At the r²SCAN+D3(BJ)-ATM level, C4H8N2O2Se (P-1) (-1% (010) biaxial strain) (remark: doubtful: the cell may not be fully relaxed) shows an average electron effective mass of 4.03 m₀.
At the PBEsol+D3(BJ) level, C6H17SbN2O5 (P-1) shows an average electron effective mass of 1.23 m₀.
At the DFT-r2SCAN level, CSe2 (R-3c) (pressure: 1 GPa) shows an average electron effective mass of 1.49 m₀.
According to rev-vdW-DF2, CdGeGa2O5 (P3m1) has an average electron effective mass of 0.22 m₀.
At the TASK level, Mg2Cd3S4Se (I-4m2) shows an average electron effective mass of 0.29 m₀.
At the DFT-PBEsol level, Cu2HgZrS2Te2 (C2) (-1.5% uniaxial deformation along [001]) (remark: doubtful: the gap is so narrow that the bands may be inverted) shows an average electron effective mass of 0.34 m₀.
According to SCAN, Li2Ta2SeTe3 (P3m1) (pressure: 4 GPa) (remark: doubtful: the cell isn't fully relaxed) has an average electron effective mass of 0.42 m₀.
According to DFT-PBEsol, CsH3Zn2S2O10 (C2/m) has an average electron effective mass of 0.50 m₀.